Calculated properties

At the r²SCAN level, C on Si's site with added F near the interface of nitrided SiO2 on the polar faces of 4H-SiC (3.2 Å into the 4H-SiC from interface 1, the Si face, (0001), of 4H-SiC against nitrided SiO2) (remark: one site in one model; shallow levels aren't counted; the passivant doesn't stay bonded at the defect) shows an equilibrium charge state for EF = E_VBM of 4H-SiC of 1 e and a q at EF = E_CBM (4H-SiC) of -1 e.